First-principles data

Calculations on oxygen-vacancy–nitrogen complex near the interface of an amorphous HfO<sub>2</sub> film on amorphous InGa<sub>3</sub>Zn<sub>2</sub>O<sub>8</sub> (1.4 Å deep in a-InGa<sub>3</sub>Zn<sub>2</sub>O<sub>8</sub>, measured from interface 1) with hybrid DFT (HSE06) (remark: one site in one model; the glass itself may hold the carrier; the passivant doesn't stay bonded at the defect; the defect moves or rebonds away from this site; a nearby site is lower; a lower state of another sort isn't counted; includes a wider rearrangement of the stack; an unsure charge correction; its depth differs with its charge; this method missed its lab check) yield a Fermi level above the amorphous InGa<sub>3</sub>Zn<sub>2</sub>O<sub>8</sub> VBM at which charge states +4 and +3 have equal formation energy of 2.53 eV.

With HISS, we obtain for Sn_Ga near the a-Al<sub>2</sub>O<sub>3</sub>/a-InGa<sub>3</sub>Zn<sub>2</sub>O<sub>8</sub> interface (within a-InGa<sub>3</sub>Zn<sub>2</sub>O<sub>8</sub>, 0.7 Å beyond interface 1, first shell of 4 O) (remark: one site in one model; one charge is only metastable; the glass itself may hold the carrier; the same calculation in HSE06 missed its lab check) a Fermi level above the amorphous InGa<sub>3</sub>Zn<sub>2</sub>O<sub>8</sub> VBM at which charge states +1 and 0 have equal formation energy of 4.04 eV.